Calculated properties

## gaseous CoF, name: cobalt monofluoride
B2GP-PLYP-D3(BJ)//ωB97X-D3(BJ) results
remark: not checked against measurements
first VDE of the corresponding monoanion: 1.68 eV

## gaseous Ta(OEt)3, name: triethoxotantalum
ωB97M-V//ωB97X-D3(BJ) results
remark: not checked against measurements; spin-contaminated; the ion is at best metastable
first VDE of the corresponding monoanion: 0.43 eV